First-principles data

Within DFT (r2SCAN), a Zn atom (bonded to 3 O; 3.58 Å from the defect) at interstitial H (charge -1; as a hydroxyl; nearest metals Ga at 2.5 Å, Ga at 2.7 Å, In at 2.7 Å, Ga at 3.3 Å and Zn at 3.3 Å) in InGaZnO4 in a low-density amorphous state at 5.24 g/cm³ (remark: such values missed their lab check; a learned potential made the glass; metals trap two of the electrons, and in HSE06 such forms are almost never as stable as charge +1; includes a lasting rearrangement of the glass) is found to have a quadrupole coupling C_Q of ⁶⁷Zn of 53.9 MHz and a field-gradient asymmetry η of 0.28.